Computed values

Task: estimate the PBEsol+D3 result for Mg4AsPN6 (Cm).
Answer: calculated energy band gap 3.04 eV